Calculated properties

Sr2YSbO6 (P21/c) by r²SCANh → theoretical direct band gap 5.82 eV, theoretical band-gap energy (incl. SOC) 5.78 eV, density 5.74 g cm⁻³, ΔE vs. competing phases -74 meV atom⁻¹
PtGa2WO6 (Cmmm) by DFT-r2SCAN → site magnetic moment (max.) 0.63 Bohr magnetons, μ0M 0.00 T, unsigned degree of spin polarisation at EF 0.0 %, min(E_non-FM) − EFM -47 meV per magnetic atom